{"formula": "ZrTi4VN6", "sg": "P1", "case": "neutral vacant titanium site (site 4 of 4), 36-atom cell, from the pure elements", "xc": "vdW-DF-cx", "remark": "doubtful: it includes the strain energy of another functional's geometry", "formation energy [eV]": 3.07}
{"formula": "ordered TiCoCuGa0.5Al0.5", "sg": "P-4m2", "case": "neutral vacant titanium site (site 2 of 2), 32-atom cell, from the pure elements", "xc": "PET-OMat-S (machine-learned potential)", "formation energy [eV]": 1.20}
{"formula": "Bi3InTe6", "sg": "Cmc21", "xc": "r²SCAN", "formation energy [eV/atom]": -0.20}
{"formula": "SrAl2Ge2O8", "sg": "P-3", "case": "substitutional nitrogen on the oxygen site (2-fold site), 1 in 24", "xc": "DD-PBE0", "net spin moment of the cell [μB]": 1}
{"formula": "RuCuAl4 (100) surface", "sg": "P4/nbm", "case": "11.9 Å film", "xc": "PBEsol", "surface energy [J/m2]": 1.76}
{"formula": "Ti5Pd", "sg": "Cmmm", "case": "substitutional tungsten on the titanium site (site 3 of 3), 10% W", "xc": "PBEsol", "density of states within about 0.4 eV of the Fermi level [states/eV per atom]": 1.249}
{"formula": "ordered Cd0.25Zn0.75Te (11-20) surface", "sg": "R3m", "case": "10.9 Å film", "xc": "HISS", "ionization energy [eV]": 5.97}
{"formula": "Al2Ga4SeS5", "sg": "Cm", "xc": "PET-MAD-S 1.6+D3(BJ) (machine-learned potential)", "volume [Å³/atom]": 22.0}
{"formula": "GeSiC3", "sg": "Imm2", "case": "substitutional boron on the carbon site (next to 3 C), 1 in 30", "xc": "PBEsol", "remark": "doubtful: it relaxed to a cell whose proportions differ from the given one's by over 8%", "density of states within about 0.4 eV of the Fermi level [states/eV per atom]": 0.099}
{"formula": "UAsS", "sg": "I4/mmm", "case": "neutral vacant arsenic site, 30-atom cell", "xc": "PBEsol+SOC", "remark": "doubtful", "density of states within about 0.4 eV of the Fermi level [states/eV per atom]": 1.470, "net spin moment of the cell [μB]": 13.95, "largest spin moment on one atom [μB]": 1.344, "largest orbital moment on one atom, in size [μB]": 1.783}
{"formula": "Mg3ZnGe2Si2O12", "sg": "P1", "xc": "r²SCAN", "mean distance from Zn to its 6 nearest neighbours [Å]": 2.106}
{"formula": "Sc2AlN", "sg": "P63/mmc", "case": "substitutional zinc on the aluminum site, 1 in 8", "xc": "r²SCAN", "substitution energy [eV]": 0.56}
{"formula": "AuCu3", "sg": "Pmmm", "experimental value": "AuCu3 (Pm-3m): Debye temperature = 285 K (calorimetric, ordered); AuCu3 (fcc, Fm-3m): Young's modulus = 114.74 GPa (polycrystal)", "xc": "EAM (force field)", "shear modulus (Hill average) [GPa]": 51.88, "Young's modulus (Hill average) [GPa]": 143.2, "Poisson's ratio (Hill average)": 0.380, "longitudinal speed of sound in a polycrystal [km/s]": 4.618, "transverse speed of sound in a polycrystal [km/s]": 2.034, "elastic Debye temperature [K]": 292.0}
{"formula": "Ag5Cu4", "sg": "P-3m1", "case": "neutral nitrogen interstitial, 36-atom cell, Cu-rich", "xc": "PBEsol", "formation energy [eV]": 0.88}
{"formula": "LaAuO (101) surface", "sg": "P4/nmm", "case": "10.6 Å film", "xc": "HSE06", "calculated smallest direct gap [eV]": 0.991}
{"formula": "Sr2Rh4Sn3Sb", "sg": "P-4m2", "case": "neutral vacant tin site (4-fold site), 30-atom cell", "xc": "r²SCAN", "mean outward shift of the defect site's first shell of neighbours [Å]": -0.018, "largest shift of a host atom [Å]": 0.100}